Computed values

Crystal  Space group  Case  Functional  Site-projected net spin of p character (PAW sphere) [electrons]
alpha-quartz SiO2  P3221  Cu on Si's site, charge 0, spin 3/2, about C2 symmetry, nucleus: O with 1 Si at 1.63 Å and 1 Cu at 1.79 Å, 1.79 Å from the atom with the most spin, mean of 2 alike  DFT-HSE06  0.362